Calculated properties

* beta-Ga2O3 (space group C2/m), vacancy of O, charge +1, spin 1/2, on the O site with 3 Ga at a mean 1.91 Å, about Cs symmetry, nucleus: Ga with 3 O at 1.84 to 1.87 Å, with the most spin: HSE06 (remark: this charge is never the stable one; the isotropic part lacks core polarization) A_iso(⁶⁹Ga) 2120 MHz, Ga-69 dipolar hyperfine constant A_dip (A∥ = A_iso + 2A_dip) 74.1 MHz